{"formula": "methylated a-SiO2 (SiOCH model) with 2.8 Si-CH3 and 1.4 OH per nm²", "case": "reaction O-H* + Ru(cymene)(chd) → O-Ru(chd)(cymene·H)* (Ru(cymene)(chd) = (1,3-cyclohexadiene)(p-cymene)ruthenium) at a full inhibitor layer of acetic acid (bound by AcOH + OH* → C2H3O2* + H2O; 0.7 per nm²), surface cell area 1.45 nm², p = 10 Pa", "xc": "transition-state theory on ωB97M-V//r2SCAN+rVV10", "remark": "not checked against measurements; an unconfirmed saddle; one patch of a glass that a learned potential made; the product can fall back, so it assumes a further step that takes 1 s; the slab may have a lower form; with estimated vibrations", "log10 of the net rate per site in s⁻¹ at 150 °C, ignoring competing reactions": -26.8, "log10 of the net rate per site in s⁻¹ at 250 °C, ignoring competing reactions": -24.8, "log10 of the net rate per site in s⁻¹ at 350 °C, ignoring competing reactions": -23.4}